monoclinic HfO2 (P21/c), interstitial Ag, net spin 1 μB at charge +2 and 0 μB at charge +1; DFT-r2SCAN (remark: other motions may carry the capture; one vibration describes it poorly; from an extrapolated curve; such barriers missed their lab check, and real ones can be far lower); Marcus capture barrier (electron capture at charge +2): 1.10 eV
Si-I, substitutional Te atom, total magnetic moment 0 μB for q = +2 and 1 μB for q = +1; DD-r2SCAN (remark: such barriers missed their lab check, and real ones can be far lower); Marcus capture barrier (electron capture at charge +2): 1.70 eV
wurtzite GaN, K substituting for Ga, total magnetic moment 0 μB for q = +2 and 1 μB for q = +1; DFT-HSE06 (remark: the spin is unsure; may be a broken-symmetry spin state; other motions may carry the capture; such barriers missed their lab check, and real ones can be far lower); Marcus capture barrier (electron capture at charge +2): 2.22 eV
alpha-quartz SiO₂ (P3₂21), oxygen–silicon divacancy, total spin moment of 0 μB in the 0 charge state and 1 μB in the -1 charge state, with a metastable structure in the -1 charge state; HISS (remark: a lower electronic state was found; the carrier changes its orbital on the way; one vibration describes it poorly; such barriers missed their lab check, and real ones can be far lower); Marcus capture barrier (electron capture at charge 0): 0.00 eV; classical capture barrier from the configuration-coordinate curves (hole capture at charge -1): 0.03 eV; Marcus capture barrier (hole capture at charge -1): 0.00 eV
4H-SiC (P6₃mc), Rh interstitial, total spin moment of 2 μB in the +1 charge state and 1 μB in the 0 charge state, with a metastable structure in the 0 charge state; DD-r2SCAN (remark: the spin is unsure; the carrier changes its orbital on the way; one vibration describes it poorly; other motions may carry the capture; such barriers missed their lab check, and real ones can be far lower); Marcus capture barrier (hole capture at charge 0): 0.06 eV